DFT results

With r2SCAN with HSE06's shift, we obtain for amorphous Sb25Ge15Se60 (remark: a learned potential made the glass) a refractive index at 1550 nm of 3.013. With r2SCAN with HSE06's shift, we obtain for amorphous Ge50Si11S39 (remark: a learned potential made the glass) a refractive index at 1550 nm of 3.367. With r2SCAN with HSE06's shift, we obtain for a-Sn<sub>8</sub>As<sub>50</sub>Sb<sub>12</sub>Te<sub>30</sub> (remark: a learned potential made the glass) a refractive index at 1550 nm of 4.918. Calculations on a-Ge<sub>23</sub>Sb<sub>29</sub>Te<sub>9</sub>S<sub>39</sub> with r2SCAN with HSE06's shift (remark: a learned potential made the glass) yield a refractive index at 1550 nm of 3.663. With r2SCAN with HSE06's shift, we obtain for a-Ge<sub>13</sub>Te<sub>37</sub>Se<sub>50</sub> (remark: a learned potential made the glass) a refractive index at 1550 nm of 3.568. Calculations on a-Ge<sub>16</sub>Sb<sub>34</sub>S<sub>50</sub> with r2SCAN with HSE06's shift (remark: a learned potential made the glass) yield a refractive index at 1550 nm of 3.094. Calculations on amorphous Sb40Se45Te15 with r2SCAN with HSE06's shift (remark: a learned potential made the glass) yield a refractive index at 1550 nm of 3.790. With r2SCAN with HSE06's shift, we obtain for a-Ge<sub>8</sub>P<sub>15</sub>Te<sub>42</sub>Se<sub>35</sub> (remark: a learned potential made the glass) a refractive index at 1550 nm of 3.767. Calculations on a-Ga<sub>24</sub>Ge<sub>14</sub>Se<sub>62</sub> with r2SCAN with HSE06's shift (remark: a learned potential made the glass) yield a refractive index at 1550 nm of 2.575. With r2SCAN with HSE06's shift, we obtain for a-Ge<sub>20</sub>Te<sub>45</sub>S<sub>35</sub> (remark: a learned potential made the glass) a refractive index at 1550 nm of 3.290. Calculations on a-Ge<sub>20</sub>Te<sub>45</sub>Se<sub>35</sub> with r2SCAN with HSE06's shift (remark: a learned potential made the glass) yield a refractive index at 1550 nm of 3.344. Calculations on amorphous As39Sb20Ge11Te30 with r2SCAN with HSE06's shift (remark: a learned potential made the glass) yield a refractive index at 1550 nm of 4.725.